DFT results

compound, space group, functional, result, experiment
Zr3Fe8Sn, P-4m2, "r²SCAN, from the Fermi surface", mean plasma frequency 2.09 eV, -
Sr2GaSbO6, R3, DFT-HSE06, calculated least direct gap 5.18 eV; density 5.58 g/cm³; energy above competing phases 76 meV/atom, "Sr2GaSbO6 (tetragonal, I4/m): density = 6.22 g/cm³"